DFT results

MnCo6Ga6 [Immm, no. 71]
functional: DFT (PBEsol)
net magnetization: 0.61 μB per atom

ErAgTe2 [P-421m, no. 113], at 2 GPa
functional: r2SCAN meta-GGA
net magnetization: 0.75 μB per atom